Simulation summary

Task: estimate the HSE06 hybrid DFT result for the (100) surface plane of CNaNpO₅ (space group Pmn2₁) (4.9 Å thick film).
Answer: net magnetic moment 0.25 μB per atom

Q: What does DFT (PBEsol) give for the (110) surface plane of CCr₃Ga (space group Cmcm) (10.9 Å thick film) (remark: doubtful)?
A: The net magnetic moment is 0.22 μB per atom.

Q: What does r2SCAN meta-GGA give for the (11-20) surface plane of CoFe₂Ni₃ (space group P-3m1) (6.2 Å thick film)?
A: The net magnetic moment is 1.69 μB per atom.

Task: estimate the r2SCAN meta-GGA result for Al₇Co₄NiPt₂ (space group Pm).
Answer: net magnetic moment 0.24 μB per atom

Task: estimate the DFT (PBEsol) result for Sc2FeCo3 (space group P63/mmc).
Answer: net magnetic moment 0.67 μB per atom

Q: What does LDA+U give for CuF₈MgSr (space group Cm)?
A: The net magnetic moment is 0.09 μB per atom.

Q: What does r2SCAN meta-GGA give for the (110) surface plane of FeNi₃ (space group P4/mmm) (7.0 Å thick film)?
A: The net magnetic moment is 1.29 μB per atom.

Q: What does DFT-LDA give for the (110) surface of Fe2CuAl3 (space group P4/mmm) (6.1 Å film)?
A: The net magnetic moment is 0.45 μB per atom.

Q: What does DFT (PBEsol) give for Co5NiB2 (space group C2)?
A: The net magnetic moment is 0.70 μB per atom.

Task: estimate the rVV10 result for CoFeNi₃Pt₃ (space group C2/m).
Answer: net magnetic moment 1.00 μB per atom

Task: estimate the r2SCAN+D3(BJ) result for Ba2SrV3O9 (space group P-3m1).
Answer: net magnetic moment 0.20 μB per atom

Q: What does DFT (PBEsol) give for the (100) surface plane of Nb₂O₈TiV (space group Imm2) (10.0 Å thick film) (remark: doubtful: a label or description may not fit the structure that was computed)?
A: The net magnetic moment is 0.22 μB per atom.